Simulation summary

Calculations on CuMnIn2Te4 (I-42m) with r²SCAN + SOC yield an orbital moments (spins along c, Mn) of 0.043 μB and an orbital moments (spins along a, Mn) of 0.027 μB. With r²SCAN + SOC, we obtain for Ba2Mn2S5 (P4/mmm, No. 123) an orbital moments (spins along c, Mn) of 0.004 μB and an orbital moments (spins along a, Mn) of 0.004 μB. With r²SCAN + SOC, we obtain for CaSnIrO6 (P-31c) an orbital moments (spins along [0.31 0 1], Ir) of -0.027 μB, an orbital moments (spins along [0.31 0 1], O) of 0.011 μB, an orbital moments (spins along [120], Ir) of -0.006 μB and an orbital moments (spins along [120], O) of 0.011 μB. With r²SCAN + SOC, we obtain for CaEuH2Cl2 (P4mm, No. 99) an orbital moments (spins along c, Eu) of -0.036 μB and an orbital moments (spins along a, Eu) of -0.024 μB. With r²SCAN + SOC, we obtain for Ru2MnGe (P4/mmm, No. 123) an orbital moments (spins along c, Ru) of 0.027 μB, an orbital moments (spins along c, Mn) of 0.030 μB, an orbital moments (spins along a, Ru) of 0.017 μB and an orbital moments (spins along a, Mn) of 0.024 μB. Calculations on FePd7Cu4 (P-3m1, No. 164) with r²SCAN + SOC yield an orbital moments (spins along c, Fe) of 0.048 μB and an orbital moments (spins along a, Fe) of 0.057 μB. Calculations on Y2FePdC (P4/mmm) with r²SCAN + SOC yield an orbital moments (spins along c, Fe) of 0.048 μB and an orbital moments (spins along a, Fe) of 0.025 μB. With r²SCAN + SOC, we obtain for Ni2CoSi (P2_1/m, No. 11) an orbital moments (spins along [−0.61 0 1], Co) of 0.040 μB.